- glassy In2O3, O atom (bonded to 4 In at 2.12 to 2.25 Å), non-defective cell, melt-quench realization 7: r2SCAN with semicore states (remark: such values missed their lab check; a learned potential made the glass) quadrupole coupling C_Q of ¹⁷O 1.34 MHz